Simulation summary

Crystal & Symmetry & Case & Theory & Remark & Result \\
\hline
added Rh atom in a-Si2N2O & - & charge -1, Fermi level at the gap centre, ⟨lowest-energy site⟩ averaged over the simulation cells & DD-PBE0 on r²SCAN geometries & not checked against measurements; a learned potential made the glass & solution energy (against a free Rh atom) -2.56 eV \\
ZrO2 (polar orthorhombic Pca2₁) doped with Zn on 3.12% of the cation sublattice and charge-balanced by vacancies on 1.56% of O sites & - & (001) layer under equibiaxial strain of -2%, one Zr31ZnO63 special quasi-random cell, domain-wall-free switching with interchange of spacer and polar sublayers & r²SCAN & the same calculation in r2SCAN+rVV10 missed its lab check; real films switch at far lower fields & intrinsic coercive field from the path's steepest slope (forward) 9.3 MV/cm; intrinsic coercive field from the path's steepest slope (backward) 7.1 MV/cm \\
beta-silicon nitride & - & C at the N position complexed with C at the N position (CN–CN), most favourable atomic arrangement for each defect charge & HSE & not checked against measurements & change in formation energy at a hydrostatic volume change of -1.5% (charge 0) 97 meV; change in formation energy at a hydrostatic volume change of +1.5% (charge 0) -99 meV; change in formation energy at -2% biaxial strain in the (001) plane (charge 0) 578 meV; change in formation energy at +2% biaxial strain in the (001) plane (charge 0) -643 meV; change in formation energy at -1% strain under uniaxial stress along [100] in the most favourable orientation (charge 0) 86 meV; change in formation energy at +1% strain under uniaxial stress along [100] in the most favourable orientation (charge 0) -91 meV \\
aqueous-phase hydrolysis of the Si-O linkage by water in the Si(OH)3-OSi(OH)3 cluster representing SiO2 & - & in neat water with 6 additional explicit waters, associative route & LC-ωPBE-D3(BJ)/SMD//B3LYP-D4 & this method missed its lab check; the change with temperature is unreliable & log10 of the Eyring rate per bond in s⁻¹ (80 °C, in pure water) 1.4; log10 of the Eyring rate per bond in s⁻¹ (160 °C, in pure water) 1.2 \\
bare MgO(100) surface & - & surface O atom (bonded to 5 Mg, and to B of the adsorbate; 0.2 Å above the adsorbate-free surface's top heavy atom) beside intact adsorbed BF3, 0.71 nm⁻² coverage & PBEsol ΔSCF on r²SCAN+rVV10 geometries & its lab check passed, but had no case like this & core-level O 1s binding energy (from the vacuum level of the adsorbate-free surface, calibrated to one measured line) 535.96 eV; core-level O 1s binding-energy shift (relative to the substrate's own line) 1.92 eV \\
zinc-blende Si0.5Ge0.5 & - & Tc at the Si position (TcSi), ordered alloy, ground-state structure in each charge state & DD-r²SCAN & not checked against measurements & transition level above valence band (+1/0) 0.07 eV; pressure coefficient of the transition level's height above the valence band (+1/0) -12 meV/GPa; pressure coefficient of the transition level's depth below the conduction band (+1/0) -4 meV/GPa \\
P diffusion along the coincidence interface of Cu(111) with Ta-terminated WC-type TaN(0001) & - & matched at 4:3 surface cells, rotated by 30°, TaN strained by -0.6% and -0.6% & r²SCAN & this method missed its lab check; an idealized interface & energy of the substitutional P above the most stable state of P there 0.00 eV; energy of the pair of substitutional P and a vacancy on Cu sites above the most stable state of P there 0.01 eV; energy of the P interstitial or interstitialcy above the most stable state of P there 0.37 eV \\
S-site-doped 2H-MoS2 (P63/mmc) with an atomic ratio I/(S + I) of 1% (3.7×10²⁰ cm⁻³) & - & neutral dopants periodically arranged in the layered bulk, cell fixed to the undoped r2SCAN+rVV10 one, spin-orbit interaction omitted & TASK on r²SCAN+rVV10 geometries & not checked against measurements; its carriers are neither clearly free nor bound & energy of the conduction valley at K relative to the valley between Γ and K (undoped host) -0.072 eV \\
α-quartz SiO2(0001) with 9.7 geminal silanols per nm² after 6.3 OH per nm² were exchanged for Cl & - & one impact of a neutral 25 eV Ar atom, 0° off-normal, 0 K slab, initial line of flight 1.52 Å from Cl (0.7 Å above z = 0) and 1.33 Å from O (2.2 Å below), depth z positive into the slab from the outermost host atom & r²SCAN molecular dynamics & one trajectory, not a mean & kinetic energy of the projectile (at 1.2 fs) 25.01 eV; kinetic energy of the projectile (at 7.1 fs) 24.95 eV; kinetic energy of the projectile (at 13 fs) 24.41 eV; kinetic energy of the projectile (at 19 fs) 21.99 eV; kinetic energy of the projectile (at 25.2 fs) 17.69 eV; kinetic energy of the projectile (at 32.1 fs) 15.95 eV \\
monoclinic hafnium oxide & #14 & Nb at the Hf position complexed with a Hf vacancy (NbHf–VHf), charge -3, atom: O with 1 Nb at 1.85 Å and 1 Hf at 2.02 Å, 1.9 Å from the defect & r²SCAN & - & Bader charge of O (ground state) -1.10 e; change in the Bader charge of O (from the perfect crystal) 0.19 e \\
a-Ga-Zn-O (cation ratio Ga:Zn = 1:5) & - & O atom (bonded to 4 Zn; 3.34 Å from the defect) at an O vacancy holding one H (charge -1; as H on metal; the missing O was bonded to 1 Ga and 3 Zn; nearest metals Ga at 1.6 Å, Zn at 1.7 Å, Zn at 2.1 Å, Zn at 2.2 Å and Zn at 3.0 Å) & LAK on r²SCAN geometries & such values missed their lab check; a learned potential made the glass; it may ionize in a larger cell; metals trap two of the electrons, and in HSE06 such forms are almost never as stable as charge +1 & quadrupole coupling C_Q of ¹⁷O -1.28 MHz \\
amorphous In-Ga-Zn oxide (In:Ga:Zn = 1:2:1) & - & Ga atom (bonded to 4 O; 2.73 Å from the defect) at interstitial H (charge +1; as a hydroxyl; nearest metals Ga at 2.4 Å, Zn at 2.6 Å, Ga at 2.7 Å, Ga at 3.3 Å and In at 3.4 Å) & r²SCAN & such values missed their lab check; a learned potential made the glass & quadrupole coupling C_Q of ⁷¹Ga 9.1 MHz; field-gradient asymmetry η 0.89 \\
monoclinic ZrO2 & P21/c & Ni on Zr's site, charge -2, spin 1, about C1 symmetry, nucleus: O with 3 Zr at 2.11 to 2.21 Å and 1 Ni at 2.21 Å, 2.21 Å from the atom with the most spin & r²SCAN on HSE06 geometries & - & quadrupole coupling eQVzz/h of ¹⁷O -1.42 MHz; net spin on the atom (in its Voronoi cell) 0.033 electrons \\
ordered Hf0.5Zr0.5O2 & #7 & W at the Hf position complexed with an O vacancy (WHf–VO), polar orthorhombic phase, Hf and Zr in alternate (001) planes, charge 0, spin 1, on the O site with 2 Hf and 2 Zr at a mean 2.19 Å, about C1 symmetry, nucleus: Zr with 6 O at 2.04 to 2.36 Å, 3.3 Å from the atom with the most spin & HSE & hardly checked against measurements for such a metal; the isotropic part is numerically unsure by about 3 MHz; the isotropic part lacks core polarization & isotropic ⁹¹Zr hyperfine coupling a 6.84 MHz \\
CF2 adsorbed on Ir(100) & - & - & RPBE//rev-vdW-DF2 & the same calculation in rev-vdW-DF2 missed its lab check & formation energy (against HF(g), CH4(g) and H2(g)) 2.28 eV \\
zinc-blende GaAs & F-43m & Sn on Ga's site next to a vacancy of As, in its lowest form at each charge & HSE & it may have changed its form & change in formation energy at -2% biaxial strain in the (001) plane in the most favourable orientation (charge 0) -466 meV \\